Computed values

Q: What does HSE06+SOC give for free carriers (electrons) in Sr₂Bi₂O₂Se₃ (C2/m)?
A: The Seebeck coefficient (1e+18 cm⁻³ doping, 900 K) is -660 μV K⁻¹, the Seebeck coefficient (1e+19 cm⁻³ doping, 900 K) is -468 μV K⁻¹, the Seebeck coefficient (1e+20 cm⁻³ doping, 900 K) is -271 μV K⁻¹ and the Seebeck coefficient (1e+21 cm⁻³ doping, 900 K) is -95 μV K⁻¹.

Q: What does HSE06+SOC give for holes in BaSr5S6 (C2/m)?
A: The Seebeck coefficient (1e+18 cm⁻³ doping, 900 K) is 731 μV K⁻¹, the Seebeck coefficient (1e+19 cm⁻³ doping, 900 K) is 533 μV K⁻¹, the Seebeck coefficient (1e+20 cm⁻³ doping, 900 K) is 338 μV K⁻¹ and the Seebeck coefficient (1e+21 cm⁻³ doping, 900 K) is 162 μV K⁻¹.